Crystal; Symmetry; System; Theory; Remark; Net moment [μB per atom]
monoclinic Hf4 S8 Se2 V1; Cm; two-dimensional (2D) nanosheet, 1-layer-thick film; r2SCAN+D3(BJ); -; 0.1
CaIrCoSi2; I-4m2; (100) surface, 4.0 Å film; optB88-vdW; -; 0.1
tetragonal Co4 Hf5 Pd1 (110) surface; P4/mmm; d_slab = 8.8 Å; vdW-DF2; -; 0.1
tetragonal Fe8 Pt1 (100) surface; I4/mmm; d_slab = 8.6 Å; HSE06; -; 2.7
double perovskite Ca₂FeOsO₆ (010) surface; P2₁/c; d_slab = 11.0 Å; PBEsol; doubtful; 0.2
tetragonal Ag1 Al3 Mn2 (110) surface; P4/mmm; d_slab = 7.8 Å; r2SCAN; -; 1.1
tetragonal Al4 Co1 Ru3 (100) surface; I4/mmm; d_slab = 6.2 Å; PBEsol+SOC; -; 0.1
tetragonal F5 K2 Mn1; P4/mmm; -; r2SCAN; not the ground state; 0.5
orthorhombic Co3 Ni2 Ru1 Ta2; Cmmm; -; rev-vdW-DF2; -; 0.3
beta-RbCrCl₃ (110) surface; -; d_slab = 12.0 Å; PBEsol; not the ground state; 0.8
monoclinic Co3 Fe2 Ni4 (100) surface; C2/m; d_slab = 10.0 Å; HISS; doubtful: the run may have ended in a false, metastable or unconverged electronic or spin state; 1.8
BaOsFeO6; P312; (11-20) surface, 7.6 Å film; PBEsol; -; 0.5